Calculated properties

| Formula | Space group | System | Theory | Remark | Result |
|---|---|---|---|---|---|
| zinc-blende GaAs | F-43m | interstitial F, charge -1, no free-carrier scattering | r2SCAN + T-matrix and Boltzmann transport | this method missed its lab check on dopants that give free carriers; the defect's scattering is probably a little low | concentration of defects at which the phonon thermal conductivity at 300 K falls by 10% 7.9e+18 cm⁻³; concentration of defects at which the phonon thermal conductivity at 300 K falls by 50% 1.5e+20 cm⁻³ |
| zincblende AlAs | F-43m | iron substituting for aluminum (FeAl), charge-neutral, N↑ − N↓ = 5 | r²SCAN | - | isotropic on-site force constant of Fe 8.9 eV/Å² |
| F at the coincidence-site interface formed by joining Mo(110) to Ru(0001) | - | substituting on the most compressed Mo site, one solute atom per 1.05 nm², matched at 15:16 surface cells, rotated by 24.7°, Ru strained by 3% and 0.9% | r²SCAN | not checked against measurements; an idealized interface, with no sites tried inside the Ru | dopant or impurity segregation energy, bulk Mo substitutional site as zero (negative if trapped) -0.66 eV |
| β-N₄Si₃ | - | iron substituting for silicon (FeSi), charge 0, spin 2, about Cs symmetry, nucleus: Fe with 4 N at 1.81 to 1.86 Å, part of the defect and with the most spin | HSE | transition-metal guests' couplings missed their lab check; the ground state is unsure; the orbital term is left out, and may be large | A_iso(⁵⁷Fe) -14.0 MHz; anisotropic ⁵⁷Fe hyperfine coupling constant b (A∥ = a + 2b) -3.58 MHz |
| tetragonal B₂C₂Lu | P4/mbm | geometry optimized at the r²SCAN level | PBEsol + Boltzmann transport with a constant relaxation time | the same calculation in r2SCAN missed its lab check on Hall coefficients for a constant mean free path | 295 K ordinary Hall coeff. (low field, B along a, − for electrons, + for holes) -2.40 ×10⁻¹⁰ m³/C; low-field ordinary Hall coefficient RH at 295 K for B ∥ c -2.83 ×10⁻¹⁰ m³/C; ordinary RH at 295 K (low-field limit, directional average, negative if electron-like) -2.54 ×10⁻¹⁰ m³/C |
| wurtzite ZnO | - | B on Zn's site, charge +1, no free-carrier scattering, 1e20 defects/cm³, averaged over directions | PBEsol (partly with r2SCAN force constants) + T-matrix and Boltzmann transport | the same calculation in r2SCAN missed its lab check on dopants that give free carriers; the defect's scattering is probably a little low | drop in κ_lat at T = 300 K 25 %; Δ(1/κ) at 300 K 7.3 m K/kW |
| amorphous Ga-Zn-O with Ga:Zn = 5:1 | - | Ga atom (bonded to 5 O at 1.90 to 1.99 Å) (the lower in coupling of 2 such), quenched sample no. 2, free of defects | r²SCAN | such values missed their lab check; a learned potential made the glass | ⁷¹Ga quadrupole coupling C_Q (eQV_zz/h) -14.2 MHz; η (EFG) 0.85 |
| fcc Ir(110) with 15.1 O atoms per nm², deposited at random and annealed | - | mean of 2 samples, 125 Å² surface cell | r²SCAN | - | avg. Ir-O bond length, deposit–substrate 1.99 Å |